Simulation summary

Cu2CdSiTe4 [Fmm2]; PBEsol; average volume per atom: 27.4 Å³/atom
trigonal Cd$_5$ZnS$_2$Te$_4$ [P3m1]; SOGGA; average volume per atom: 29.5 Å³/atom
rhombohedral Hf$_2$ZrN$_2$ [R3m], 5 GPa; r2SCAN-L; average volume per atom: 13.8 Å³/atom
orthorhombic ordered PbGe$_{0.75}$Sn$_{0.25}$ [Amm2], 1 GPa; OFR2; average volume per atom: 32.1 Å³/atom